compound & symmetry & case & functional & remark & average volume per atom [Å³/atom] \\
\hline
PbZnTe2 & Amm2 & - & rev-vdW-DF2 & - & 30.1 \\
GaIn3O & Pm-3m & - & r2SCAN meta-GGA & - & 21.6 \\
C42H24N16Te2 & P-1 & - & r²SCAN+D3(BJ) & - & 11.9 \\
CuCoLa2Mg & P4/mmm & - & AM05 & - & 24.9 \\
TiTa2HfO8 & P2/m & at 2.5 GPa & r2SCAN meta-GGA & - & 11.7 \\
ZnHg2MgTe4 & R3m & R3m order with 10% unlike pairs & HSE06 hybrid DFT & - & 33.3 \\
LiO2F & P42/ncm & - & rev-vdW-DF2 & doubtful & 13.4 \\
AgPt5 & P4/mmm & -0.8% biaxial strain in the (100) plane & HSE06 hybrid DFT & - & 15.4 \\